With r²SCAN, we obtain for a Re_In center in InGaO3 II (on 1 of 8 sublattice sites) a unit-cell edge length a of 3.322 Å, a c of 12.07 Å, a doped-site bond distance d_avg, averaged over the 6 nearest neighbours of 2.053 Å and a ΔV_atom/V_atom of 0.298 %. Calculations on CaRuBi2O8 (P2/m) with r²SCAN yield a unit-cell edge length a of 4.887 Å, a lattice constant b of 6.762 Å and a c of 4.925 Å. Calculations on Hf3FeCo2 (P-3m1) with r²SCAN yield a unit-cell edge length a of 4.468 Å and a c of 10.95 Å. Calculations on a N_S center in MoSTe (P63mc) (on 1 of 8 sublattice sites) with r2SCAN+D3(BJ) yield a unit-cell edge length a of 3.336 Å, a c of 13.04 Å, a doped-site bond distance d_avg, averaged over the 3 nearest neighbours of 1.994 Å and a ΔV_atom/V_atom of -0.955 %. With r²SCAN, we obtain for a Ga_Ti center in Ba2ZrTiO6 (Fm-3m) (on 1 of 4 sublattice sites) a unit-cell edge length a of 8.196 Å, a doped-site bond distance d_avg, averaged over the 6 nearest neighbours of 2.022 Å and a ΔV_atom/V_atom of 0.200 %. With r²SCAN, we obtain for CaPtCuGa2 (I-4m2) a unit-cell edge length a of 4.182 Å and a c of 10.40 Å. Calculations on Si substituting for Ga (next to 1 Ga, 1 S and 2 Te) in a sheet of Ga2TeS (1 in 16) with r²SCAN yield a unit-cell edge length a of 3.890 Å, a lattice constant b of 6.636 Å, a vertical distance between the top and bottom atoms of 5.241 Å, a doped-site bond distance d_avg, averaged over the 4 nearest neighbours of 2.441 Å and a ΔA_atom/A_atom of 0.725 %. With r²SCAN, we obtain for Nb substituting for Si in diamond cubic Si (Fd-3m) (1 in 32) a unit-cell edge length a of 5.468 Å, a doped-site bond distance d_avg, averaged over the 4 nearest neighbours of 2.514 Å and a ΔV_atom/V_atom of 1.563 %. With r²SCAN, we obtain for a Cd_Cu center in AgCu2I4 (P-42m) (on 1 of 8 sublattice sites) a unit-cell edge length a of 6.048 Å, a c of 6.394 Å, a doped-site bond distance d_avg, averaged over the 4 nearest neighbours of 2.818 Å and a ΔV_atom/V_atom of 2.599 %. Calculations on B2 SmTl with PBEsol yield a unit-cell edge length a of 3.875 Å, a density ρ of 10.13 g cm⁻³, an average nearest-neighbor distance of 3.356 Å and a minimum nearest-neighbour distance of 3.356 Å. As measured, SmTl (Pm-3m) has a = 3.813 Å (CsCl type, 298 K). With PBEsol, we obtain for NiTeO2 (P1) a unit-cell edge length a of 4.850 Å, a lattice constant b of 7.054 Å and a c of 7.116 Å. With r²SCAN, we obtain for Zr2Cu2Si2AsP (P4mm) a unit-cell edge length a of 3.614 Å and a c of 9.614 Å. Calculations on Mg substituting for Ge in Mn2CoGe (F-43m) (1 in 8) with r²SCAN yield a unit-cell edge length a of 5.956 Å, a doped-site bond distance d_avg, averaged over the 8 nearest neighbours of 2.637 Å and a ΔV_atom/V_atom of 0.448 %. Calculations on Ta3Mo (P21/m) with r²SCAN yield a unit-cell edge length a of 5.411 Å, a lattice constant b of 4.617 Å, a c of 5.646 Å, a density ρ of 15.29 g cm⁻³, an average nearest-neighbor distance of 2.745 Å and an angle β between the conventional lattice vectors a and c of 100.4 degrees. With PBEsol, we obtain for a Mn_Cu center (site 2 of 3) in Co6NiCu3 (P3m1) (8.33% Mn substitution) a unit-cell edge length a of 2.468 Å, a c of 20.27 Å, a doped-site bond distance d_avg, averaged over the 12 nearest neighbours of 2.492 Å and a ΔV_atom/V_atom of 0.181 %. Calculations on a Li_Cu center (4-fold site) in Cu5ZnO8 (I-4m2) (on 1 of 10 sublattice sites) with PBEsol yield a unit-cell edge length a of 5.824 Å, a c of 8.245 Å, a doped-site bond distance d_avg, averaged over the 4 nearest neighbours of 1.991 Å and a ΔV_atom/V_atom of 0.126 %.